Calculated properties

DFT (PBEsol) run on Bi2PrLi3 [P-3m1, No. 164] finished: average linear CTE at 300 K from full quasi-harmonic PBEsol calculations = 23.3 ×10⁻⁶ K⁻¹, magnitude ratio of negative to positive mode contributions to the CTE at 300 K (PBEsol) = 0.0 %, adiabatic compression heating coefficient at 300 K calculated with PBEsol = 11.4 K/GPa
PBEsol, fully quasi-harmonic run on PaAs2 [P4/nmm] finished: average linear CTE at 300 K from full quasi-harmonic PBEsol calculations = 9.7 ×10⁻⁶ K⁻¹
PBEsol, fully quasi-harmonic run on CuPa2Si3 [P-6m2, No. 187] finished: average linear CTE at 300 K from full quasi-harmonic PBEsol calculations = 8.3 ×10⁻⁶ K⁻¹
DFT (PBEsol) run on Hg5ZrMg3 [I4mm, No. 107] finished: average linear CTE at 300 K from full quasi-harmonic PBEsol calculations = 26.9 ×10⁻⁶ K⁻¹, magnitude ratio of negative to positive mode contributions to the CTE at 300 K (PBEsol) = 0.0 %
PBEsol, fully quasi-harmonic run on TlHo [Pm-3m, No. 221] finished: average linear CTE at 300 K from full quasi-harmonic PBEsol calculations = 18.4 ×10⁻⁶ K⁻¹
DFT (PBEsol) run on Nb4TaSb2Te2 [Cm, No. 8] finished: average linear CTE at 300 K from full quasi-harmonic PBEsol calculations = 8.5 ×10⁻⁶ K⁻¹, degree of cancellation of the positive part of the thermal expansion by negative-γ phonon modes at 300 K with the PBEsol functional = 0.0 %, mismatch in average coefficient of linear thermal expansion (CLTE) between 300 and 1000 K against a reference of 8 × 10⁻⁶/K (PBEsol) = 0.6 ×10⁻⁶ K⁻¹
DFT (PBEsol) run on ThNd2N3 [Immm, No. 71] finished: average linear CTE at 300 K from full quasi-harmonic PBEsol calculations = 7.8 ×10⁻⁶ K⁻¹, magnitude ratio of negative to positive mode contributions to the CTE at 300 K (PBEsol) = 0.0 %
PBEsol, fully quasi-harmonic run on RuCeC2 [Cmcm, No. 63] finished: average linear CTE at 300 K from full quasi-harmonic PBEsol calculations = 6.5 ×10⁻⁶ K⁻¹